amorphous form of InGaZnO₄, In atom (bonded to 5 O; to 6 O without the defect; 2.29 Å from the defect) at an O vacancy (charge +2; the missing O was bonded to 2 In and 2 Zn; nearest metals Zn at 2.2 Å, In at 2.3 Å, In at 2.4 Å, Zn at 2.5 Å and Zn at 3.4 Å) / r2SCAN meta-GGA (remark: not checked against measurements; a learned potential made the glass; without the cell's charged background, about 0.2 eV higher per unit of positive charge; with the core hole its sign may differ) / initial-state In 1s core-level binding energy shift relative to the In average in the defect-free film: 0.07 eV / In 1s binding energy shift without final-state effects, relative to the same atom in the absence of the defect: 0.33 eV
TaAl₃ (I4/mmm), D022 structure, in tension along [001], other stresses relaxed / RPBE (remark: the same calculation in r2SCAN missed its lab check; in r2SCAN an instability sets in before the peak) / ideal tensile strength (ITS, first local maximum in true stress): 28.2 GPa
monoclinic HfO₂(010) slab contacted on both sides by TiN(001), with a surplus of 3.7 O atoms nm⁻², Hf atom (bonded to 7 O at 2.16 to 2.30 Å and 1 C at 2.25 Å; bonded to the added C; 3.1 Å into the monoclinic HfO2(010) from the electrode's outer plane) at C on O's site (2.2 Å into the monoclinic HfO2(010) from the electrode's outer plane) in a stack / r²SCAN ΔSCF (remark: atoms' shifts narrowly missed their lab check; one small model of the interface; without the defect, a final state screened by an electron from the metal, up to 1 eV under the poorly screened one; the frozen core made Hf's shifts 21% too large in test molecules) / ΔBE (Hf 4f, same atom, with defect minus without): -0.50 eV
short-circuited thin-film capacitor of (001)-oriented P4mm PbZr₀.₅Ti₀.₅O₃ contacted by the SrO planes of two SrRuO₃(001) electrodes, 17 cation planes thick, ending in (Zr,Ti)O2, ordered alloy, cubic perovskite SrRuO3 strained to fit the film, abrupt single-domain model, at the interface that the polarization points toward / r²SCAN+rVV10 (remark: not checked against measurements) / film–electrode spacing, measured from the outermost cations to the first electrode plane: 2.07 Å / Δz_buckling (first electrode layer): 0.43 Å / net Bader charge on the half of the electrode adjacent to the interface: -0.83 e/nm² / average net charge on the film's outermost oxygen atoms from Bader analysis: -1.32 e / largest outward offset of the film's O from its terminal cation layer: -0.25 Å
La on W's site in free-standing monolayer 2H-WSe2 / dielectric-dependent range-separated hybrid r²SCAN (remark: such values missed their lab check) / E(0/+1) - E_VBM: 0.16 eV / E_CBM - E(0/+1): 2.42 eV / ε(+1/0) − E_vac: -5.61 eV / E(−1/0) - E_VBM: 1.23 eV / E_CBM - E(−1/0): 1.35 eV / ε(0/-1) − E_vac: -4.54 eV
TiSi₂ (Cmcm), stoichiometric crystal / r²SCAN + transition-state theory with r²SCAN vibrations (remark: this method missed its lab check on diffusion in compounds; leaves out a mechanism that could be faster; a lower path may exist) / diffusion activation energy Q of Ti along [010] for net transport, not tracer diffusion, at 300 °C: 5.12 eV / log10 of the mass-transport (non-tracer) diffusion coefficient of Ti along the b axis in cm²/s at 100 °C: -67.0 / log10 of the mass-transport (non-tracer) diffusion coefficient of Ti along the b axis in cm²/s at 300 °C: -42.9 / log10 of the mass-transport (non-tracer) diffusion coefficient of Ti along the b axis in cm²/s at 400 °C: -36.2 / Arrhenius prefactor for net Ti transport diffusivity (not tracer diffusivity) along b: 100 cm²/s / b-axis diffusion activation volume of Ti for net transport, not tracer diffusion: 1.78 atomic volumes
W2C (P-31m), dissolved Cu, rich limits set by the pure elements or spontaneous vacancies, ignoring other compounds / PBEsol on r²SCAN geometries (remark: the same calculation in r2SCAN missed its lab check) / equilibrium activation energy for diffusion by the W vacancy mechanism, relative to its most stable site (W-rich limit): 4.53 eV / equilibrium activation energy for diffusion by the W vacancy mechanism, relative to its most stable site (C-rich limit): 4.42 eV
Lu-doped layered hexagonal Ga₀.₇₅Sc₀.₂₅N (4.17% of cation sites, layers held flat), stress-free, one quasi-random Ga34Sc12Lu2N48 cell / r²SCAN+rVV10 / effective number of nearest neighbors of N: 4.1 / mean interatomic distance from N to its bonded neighbors: 2.028 Å
bare W(110) slab, reaction MoO2Cl2 → MoO2Cl* + Cl* at a full inhibitor layer of 3-hexyne (bound by hexyne → C6H9* + ½ H2; 3.4 per nm²), 1.48 nm² cell, gas at 10 Pa / transition-state theory on r²SCAN+rVV10 (remark: not checked against measurements; from a constrained structure, not a true saddle; the product can fall back, so it assumes a further step that takes 1 s; the top may be a constrained point on the way into the layer; with estimated vibrations) / log₁₀ of the net reaction rate per surface site (s⁻¹) at 250 °C, side reactions ignored: -0.6 / log₁₀ of the net reaction rate per surface site (s⁻¹) at 400 °C, side reactions ignored: -0.8 / log₁₀ of the net reaction rate per surface site (s⁻¹) at 550 °C, side reactions ignored: -3.0
gaseous CH3CH2CH(CH3)N / ωB97M-V//ωB97X-D3(BJ) (remark: not checked against measurements) / electron affinity E(optimized neutral) − E(optimized anion): 0.33 eV
Ir_6 on NH-terminated TiN(111), NH filling every site of the next N layer, unreacted with the surface / RPBE (remark: the same calculation in r2SCAN+rVV10 missed its lab check; a lower flat form between the capping groups may have been missed; a larger cell may hold a lower, longer shape; an idealized termination) / energy of the heaped or upright form less the flat-lying form: -1.10 eV
O-site F dopant in amorphous InGaZnO (In/Ga/Zn = 1/3/2), at an O site originally bonded to Ga at 1.86 Å, Ga at 1.89 Å, In at 2.19 Å, Fermi level at the conduction band minimum, against ½F2 and ½O2 / HSE06 hybrid DFT (remark: a learned potential made the glass; not checked against measurements; one site in one model) / defect formation energy, q = +1: -0.20 eV
zinc-blende AlSb, gallium dopant on an aluminum site, neutral / r²SCAN + T-matrix and Boltzmann transport (remark: this method missed its lab check) / lattice thermal conductivity (LTC) with 1 × 10^17 defects/cm^3 at T = 300 K: 62.8 W/m·K / lattice thermal conductivity at 300 K for a defect concentration of 1 × 10¹⁸ cm⁻³: 62.5 W/m·K / κ_lat(300 K) at a defect concentration of 1×10¹⁹ cm⁻³: 60.0 W/m·K / kph (300 K, defect conc. 1e20 cm⁻³): 45.4 W/m·K / lattice thermal conductivity at 300 K for a defect concentration of 1 × 10²¹ cm⁻³: 21.8 W/m·K
a 3-layer stack of H-MoTe2 in AbA BcB AbA stacking, sites lettered from the bottom, anions in capitals, doped by two symmetric gates, carriers at 300 K, atoms held fixed, steps are vacuum above minus below, each extrapolated to the plane midway between the outermost atoms / DFT-LDA (remark: the same calculation in r2SCAN+rVV10 missed its lab check) / electrostatic potential step at ne = 3×10¹³ cm⁻²: 0.0 mV
C₂H₄/Ru(0001) / detailed balance with unit sticking on optB88-vdW//rev-vdW-DF2 (remark: the same calculation in rev-vdW-DF2 missed its lab check on binding energies) / log10 of the rate constant for desorption in s⁻¹ at 200 °C: 3.3 / log10 of the rate constant for desorption in s⁻¹ at 300 °C: 5.6 / log10 of the rate constant for desorption in s⁻¹ at 400 °C: 7.3
gaseous WOCl2, name: dichlorooxotungsten / PBE0-D3(BJ)//ωB97X-D3(BJ) (remark: not checked against measurements) / vertical detachment energy of the anion: 1.93 eV